Computed values

We ran PBE0-D3(BJ)//ωB97X-D3(BJ) on the gas-phase dissociation SiMe(OSiH3) → SiMe + SiH3O (remark: not checked against measurements) and found that its bond dissociation energy D_0 is 5.17 eV. When cyclo[C(C(CH)(CH2))CCHC(CH3)CHCH] adsorbed on Ru(10-15) is calculated with optB88-vdW//rev-vdW-DF2 (remark: the same calculation in rev-vdW-DF2 missed its lab check), the reaction energy of formation from gaseous CH4 and gaseous H2 is 7.25 eV. When the reaction Ta(CH3O)5(g) + 4 [Al(N(CH3)2)3]2(g) → Al3Ta(s) + 5 Al(N(CH3)2)2(CH3O)(g) + 14 CH3NCH2(g) + 7 H2(g) is calculated with ωB97M-V with measured sublimation enthalpies and rev-vdW-DF2's formation energy of the solid (remark: this method missed its lab check), the ΔHr at 298 K is 26.58 eV. When the N_O defect in a-Ga-Zn-O (Ga/Zn = 1/2) (O site originally coordinated by Ga (1.87 Å) and three Zn (1.99, 2.20 and 2.21 Å)) is calculated with HSE06 (relaxed in HSE06) (remark: a learned potential made the glass; not checked against measurements, and a related check on crystals missed; one site in one model), the donor ionization energy (1+/0) is 1.81 eV, the (0/1−) level's depth below the conduction band minimum is 1.12 eV, the (1+/1−) level relative to the valence band maximum is 1.12 eV, the (1+/0) level relative to the valence band maximum is 0.77 eV and the acceptor ionization energy (0/1−) is 1.47 eV. When the O-H pair (O_{i}–H_{i}) in monoclinic Ga1 In1 O4 Zn1 (P2/m) (Ga and Zn ordered in rows, charge 0, spin 1/2, about C1 symmetry, nucleus: In with 6 O at 2.16 to 2.24 Å, 5.07 Å from the atom with the most spin) is calculated with hybrid DFT (HSE06) (remark: this charge is never the stable one; the isotropic part lacks core polarization), the isotropic hyperfine coupling constant a_iso for ¹¹⁵In is -5.50 MHz and the ¹¹⁵In dipolar hyperfine coupling T (A∥ = A_iso + 2T) is -0.10 MHz. When a rutile TiO2/HfO2 (001) superlattice (1 and 1 cation planes in turn, stress-free, space group Cmm2, the ideal rutile cell's axes a ≤ b) is calculated with DFT-PBEsol (remark: not checked against measurements; its symmetry isn't settled; undoped rutile TiO2 comes out much too soft), the mean polar displacement Δ_Ti along a is 0.000 Å, the mean polar off-centring of titanium along the b axis is 0.000 Å and the polar displacement parallel to c averaged over titanium sites is 0.230 Å. When HfCl4 adsorbed on a full inhibitor layer of dichlorodimethylsilane (bound by SiMe2Cl2 + H* → SiC2H6Cl* + HCl; 2.6 per nm²), less one molecule per cell, on amorphous Si3N4 film surface with NH2 and NH site densities of 4.3 and 4.3 nm⁻², respectively (supercell area of 1.16 nm²) is calculated with transition-state theory on ωB97M-V//r2SCAN+rVV10 (remark: not checked against measurements; one patch of a glass that a learned potential made; the slab has a lower form; with estimated vibrations), the activation energy of non-dissociative desorption at 250 °C (Arrhenius) is 1.85 eV, the log10[k_des,mol (s⁻¹)] at 150 °C is -3.3, the log10[k_des,mol (s⁻¹)] at 250 °C is 1.0 and the log10[k_des,mol (s⁻¹)] at 350 °C is 3.8. We ran rev-vdW-DF2 on MoBr4(ads) on the mixed Mo–Si termination of tetragonal MoSi2(110) and found that its adsorption-induced change in zero-point energy is 0.02 eV, its sum of net atomic Bader charges over the adsorbate is -1.07 e, its adsorption-induced work function shift Δφ for a surface area of 1.25 nm² per adsorbate is 0.35 eV and its highest harmonic vibrational frequency of the adsorbate is 248 cm⁻¹. When MoOCl4 adsorbed on amorphous MoO3 with 4.1 OH per nm² (a model of molybdenum's native oxide) (1.46 nm² cell) is calculated with HSE06-D3(BJ)//r2SCAN+rVV10 (remark: not checked against measurements; one patch of a glass that a learned potential made), the energy change on adsorption of the intact molecule (negative if bound) is -0.98 eV. We ran DD-RSH-CAM on a Ge atom occupying a Nb lattice site (GeNb) in B-Nb2O5 (remark: this method missed its lab check) and found that its (1+/0) level relative to the valence band maximum is 1.46 eV, its donor ionization energy (1+/0) is 3.51 eV, its acceptor ionization energy (0/1−) is 2.05 eV and its (0/1−) level's depth below the conduction band minimum is 2.92 eV. We ran hybrid DFT (HSE06) on the La_Zr substitutional defect in the TiN(001)/m-ZrO2(010)/TiN(001) heterostructure (interface #1, 2.7 Å from the electrode's outermost atomic layer, first shell of 1 N and 6 O, 9.2×10¹³/cm²) (remark: one site in one model; a hybrid's energy for a metal is a doubtful reference; not checked against measurements) and found that its formation energy at the electrode Fermi level, referenced to dhcp La and hcp Zr is -0.43 eV. We ran transition-state theory on optB88-vdW//r2SCAN+rVV10 on the reaction [C6H5N]H* + HfCl4 → [C6H5N]HfCl3* + HCl at a full inhibitor layer of aniline (bound by aniline + OH* → C6H6N* + H2O; 4.5 per nm²), less one molecule per cell, on amorphous Al2O3 film surface with an areal OH density of 7.2/nm² (1.11 nm² slab cell, gas phase at 10 Pa) (remark: not checked against measurements; one patch of a glass that a learned potential made; the slab has a lower form; with estimated vibrations) and found that its log10 of the site-normalised net rate (s⁻¹) at 150 °C, parallel reactions not considered is -6.8, its log10 of the site-normalised net rate (s⁻¹) at 250 °C, parallel reactions not considered is -3.7 and its log10 of the site-normalised net rate (s⁻¹) at 350 °C, parallel reactions not considered is -3.0. When the gas-phase dissociation SiMe2(OiPr) → SiMe2 + OiPr is calculated with PBE0-D3(BJ)//ωB97X-D3(BJ) (remark: not checked against measurements), the bond dissociation energy D_0 is 3.83 eV. We ran B2GP-PLYP-D3(BJ)//ωB97X-D3(BJ) on the gas-phase dissociative electron attachment e⁻ + MgCl(OtBu) → Mg(OtBu)⁻ + Cl (remark: not checked against measurements) and found that its thermochemical threshold Eth(0 K) is 3.57 eV. When cubic Al2 Au1 (Fm-3m) (fluorite lattice, pulled along [111], free to deform laterally and in shear) is calculated with DFT (r2SCAN), the length of the most stretched Au–Al bond at 12.5% tensile strain is 2.796 Å, the length of the most stretched Au–Al bond at 15% tensile strain is 2.852 Å, the length of the most stretched Au–Al bond at 17.5% tensile strain is 2.911 Å, the length of the most stretched Au–Al bond at 20% tensile strain is 2.977 Å, the length of the most stretched Au–Al bond at 22.5% tensile strain is 3.045 Å and the length of the most stretched Au–Al bond at 25% tensile strain is 3.112 Å. When the removal of one surface atom as SiCl(g) on Si(100)-(2×1) passivated with one H per dimer atom, in which 6.8 H/nm² have been swapped for Cl (cell area 1.18 nm²) is calculated with r2SCAN+rVV10 (remark: not checked against measurements; an upper bound), the E_rem, lowest value among the sites found, any ligands sourced from the surface is 6.22 eV. We ran DFT-PBEsol on orthorhombic Pca2_1 ZrO2 with Gd and Si on 6.25% and 3.12% of the cation sites and compensating V_O on 1.56% of the O sites (σ = 0, Zr29Gd2SiO63 SQS (one configuration), homogeneous P reversal through Pbcm, O anions traversing the metal planes) (remark: the same calculation in r2SCAN+rVV10 missed its lab check; real films switch at far lower fields) and found that its intrinsic coercive field from max. dE/dP along the path, forward switching is 18.0 MV/cm and its intrinsic coercive field for backward switching, from the steepest slope of the energy path is 17.7 MV/cm. When the etch step *Zr + *OH + HF(g) → *Zr-F + H2O(g) (HF turning OH into H2O) on monoclinic ZrO2(001), hydroxylated, with 7.5 bridging OH groups per square nanometre (cell area 1.07 nm²) is calculated with ωB97M-V//r2SCAN+rVV10 (remark: not checked against measurements; a better way to the gas may need less), the E_des(product) is 0.52 eV. When the reaction SiBr* → Br* + Si* on Mo(321) is calculated with harmonic transition-state theory on r2SCAN+rVV10//rev-vdW-DF2 (remark: the same calculation in rev-vdW-DF2 missed its lab check on barriers; the saddle is mainly another motion than the bond's breaking), the log10 k_fwd (s⁻¹) at 200 °C is 10.0, the log10 k_fwd (s⁻¹) at 300 °C is 10.4, the log10 k_fwd (s⁻¹) at 400 °C is 10.7 and the log10 of the site-normalized backward rate constant in s⁻¹ at unit coverages, 300 °C is -10.1. We ran PBE0-D3(BJ)//ωB97X-D3(BJ) on RuCl(OH)⁺ formation from gas-phase RuCl2(OH) (e⁻ + RuCl2(OH) → RuCl(OH)⁺ + Cl + 2e⁻) (remark: not checked against measurements; a ground state's spin is unsure) and found that its thermochemical threshold Eth(0 K) is 11.79 eV. When gaseous Al(tBu)⁺ (doublet, cation of: (tert-butyl)aluminium) is calculated with ωB97X-D3(BJ), the Al–C interatomic distance (central atom to ligand) is 2.180 Å. We ran r2SCAN+rVV10 on the band of the antisymmetric Mo-Cl stretch of Cl bonded to Mo (the lower in wavenumber of 2 such; one mode per cell) at the reacting site before the step O-MoCl4* + H2O + H2O → O-MoCl3(OH)* + HCl + H2O (earlier: MoCl5 binds at O-H and loses Cl as HCl) on (101) surface of α-cristobalite SiO2 with 4.9 Q³ silanols/nm² (simulation cell of 1.6 nm²) (remark: not checked against measurements; less sure, as it couples to atoms that were held) and found that its surface-normal component of the infrared intensity per cell is 6.4 km/mol. We ran optB88-vdW//rev-vdW-DF2 on the reaction Ta((CH3)3CN)(N(CH3)2)(NH)* → Ta((CH3)3CN)(NH)* + N(CH3)2* on N-terminated ε-TaN(10-11) (remark: the same calculation in rev-vdW-DF2 missed its lab check; the saddle has no imaginary mode on a rigid slab; the barrier may be too low, as DFT didn't follow the whole path) and found that its activation barrier relative to the adsorbed reactant is 1.07 eV. We ran rev-vdW-DF2 on r2SCAN+rVV10 geometries on one sodium atom on a suspended hexagonal BN single layer with one nitrogen monovacancy (remark: not checked against measurements) and found that its through-layer migration barrier for an atom landing on the upper face, relative to its landing site is 4.75 eV and its activation energy for passing through the sheet from below, starting from the landing site is 4.75 eV. When Fe on B's site in BN (F-43m) (in its lowest form at each charge) is calculated with DD-r2SCAN (remark: not checked against measurements), the relaxation volume in charge state -1 with the Fermi level at the valence band maximum is 10.9 Å³, the relaxation volume ΔV_rel of the -1 charge state, Fermi energy at the conduction band edge is 10.2 Å³, the biaxial strain coefficient of the formation energy ((001) plane, tensile strain positive) in charge state -1, Fermi energy at the valence-band maximum is -436 meV/% and the first derivative of the defect formation energy with respect to tensile strain, [110] uniaxial stress, q = -1, Fermi level pinned at the top of the valence band is -220 meV/%. When the anatase polymorph of TiO2 with 1 O-site vacancy and substitution of 1 Ti by Pb per 8 formula units (lowest-energy configuration found, zero stress, space group Cm, ideal anatase axes with a ≤ b) is calculated with DFT-PBEsol (remark: not checked against measurements; the anatase cell is partly reconstructed), the unit-cell edge length a is 3.627 Å, the b is 3.855 Å, the c-axis lattice constant is 10.563 Å, the volume per formula unit is 36.58 Å³ and the largest deviation of α, β or γ from 90° is 7.9 °. When a polar o-phase (Pca21) HfO2 (001) film with 3 layers of metal ions and vacuum on both sides (spontaneous polarization along c, (1×2) supercell, 1 O²⁻/52 Å² shifted from the − face to the + face) is calculated with LDA on r2SCAN+rVV10 geometries (remark: not checked against measurements; it may have no barrier to the lower form; only metastable), the E_surf (mean of both faces) is 2.24 J m-2, the relative energy with the bulk monoclinic (P21/c) phase set to zero is 1267.9 meV per cation, the energy change relative to the bare film per pair of surface charges added (negative = favorable) is -2.053 eV and the vacuum level difference between the polar faces (positive minus negative) is 0.69 eV. When an O atom (bonded to C) of intact adsorbed CO on clean RuAl(110) slab (adsorbate coverage of 1.00 per nm²) is calculated with r2SCAN ΔSCF on r2SCAN+rVV10 geometries (remark: its lab check passed, but had no case like this), the O 1s core-level binding energy relative to EF (calibrated against one experimental peak) is 531.74 eV. We ran r2SCAN+rVV10 on the reaction O-GaMe2* → O-Ga(CH2)* + CH4 (hydrogen transfer between ligands; following O-H* + GaMe3 → O-GaMe2* + CH4; the grafted Ga is bonded to one O and one OH of the surface) on hydroxylated β-Ga2O3(010) with 5.8 terminal and 5.8 bridging OH/nm² (surface supercell of 1.37 nm²) (remark: not checked against measurements; other bonds change too) and found that its energy of reaction to the separated products is 0.23 eV, its ΔE(ads. products), pre-desorption reaction energy is 0.12 eV and its energy required to desorb the gaseous product is 0.11 eV. We ran PBEsol with a finer k-mesh on r2SCAN+rVV10 geometries on an MFM capacitor at V = 0 (film: Pca21 Hf0.5Zr0.5O2 (001), both electrodes: Nb (110)) (thickness 8 cation planes, chemically ordered alloy, bcc-Nb strained in plane to the ferroelectric, atomically sharp interfaces, monodomain, polarization with respect to the cubic fluorite phase) (remark: the same calculation in r2SCAN+rVV10 missed its lab check; includes any change in the interface's bonding) and found that its electron barrier change ΔΦn upon polarization switching (away from the electrode minus toward it) is 0.20 eV. We ran r2SCAN+rVV10 on a Cl atom (bonded to Si and Co of the surface) of reacted InCl3 (split into Cl2In (on Co and Si) and Cl (on Co and Si)) on bare CoSi2(111), ending in a Si-Co-Si trilayer (coverage 0.91 per nm²) (remark: other products may be lower) and found that its d(Cl–Si_surf) is 2.16 Å, its d(Cl–Co_surf) is 2.40 Å and its height relative to the topmost heavy atom of the surface before adsorption is 1.7 Å. We ran hybrid DFT (HSE06) on a vacancy on the Hf sublattice (VHf) in monoclinic Hf1 O4 Zr1 (Pc) (polar orthorhombic phase, Hf and Zr in alternate (001) planes, charge -3, spin 1/2, about C1 symmetry, nucleus: O with 2 Zr at 2.15 to 2.31 Å, 2 Hf at 2.16 to 2.26 Å and 1 O at 2.20 Å, 2.2 Å from the atom with the most spin) (remark: this charge is never the stable one) and found that its isotropic ¹⁷O hyperfine constant A_iso is -54.9 MHz, its axial component of the ¹⁷O hyperfine tensor, (A∥ − A_iso)/2 is -29.4 MHz, its ¹⁷O NQCC is -2.29 MHz, its asymmetry parameter of the electric-field-gradient (EFG) tensor is 0.66, its N↑ − N↓ in the atom's Voronoi cell is 0.172 electrons and its Ns↑ − Ns↓ in the atom's PAW sphere is 0.008 electrons.